Calculated properties

SrPtGe3 (I4mm), Ca substituting for Sr, 20% Ca | GGA-PBE | near-Fermi-level density of states (DOS, window half-width ≈ 0.4 eV): 0.317 states/eV per atom
TiTaAl4 (Amm2), point defect Ge_Al (site 3 of 4), 1-in-24 replacement | r²SCAN | near-Fermi-level density of states (DOS, window half-width ≈ 0.4 eV): 0.419 states/eV per atom